Calculated properties

| compound | space group | case | functional | WF [eV] |
|---|---|---|---|---|
| Fe5B3 | I4/mcm | (001)-oriented surface, top layer 2 Fe, then FeB2 | r2SCAN | 4.3 |
| Nb6Co16Si7 | Fm-3m | (111) surface, ending in 3 Si over Co | r2SCAN | 4.7 |
| Zr8N7 | C2/m | (110)-oriented surface, top layer N, then 2 Zr | r2SCAN | 3.4 |
| BaMg3Ge2 | C2/m | (010)-oriented surface, top layer BaMg3Ge2, then BaMg3Ge2 | r2SCAN | 3.5 |
| La10Si8O3 | P6/mmm | (11-20)-oriented surface, top layer half a layer of Si, then 2 La | r2SCAN | 3.1 |
| YMoB4 | Pbam | (211)-oriented surface, top layer YMoB4, then YMoB4 | r2SCAN | 4.0 |
| CuInTiS4 | Imma | (011)-oriented surface, top layer In, then Cu | r2SCAN | 5.0 |
| ScPdGa | Pnma | (101) surface, ending in Pd over Sc2Ga | r2SCAN | 3.7 |
| Ru6ZnSi5 | Immm | (001) surface, ending in Ru2Si2 over Ru2Si2 | r2SCAN | 4.9 |
| YV2Al20 | Fd-3m | (100)-oriented surface, top layer Y (out of YAl4), then 4 Al | r2SCAN | 3.8 |
| FeV2Se4 | Cm | (20-1) surface, ending in Se over Se and V | r2SCAN | 5.2 |
| Ca2PdZn2 | Immm | (101)-oriented surface, top layer Ca, then Pd | r2SCAN | 2.9 |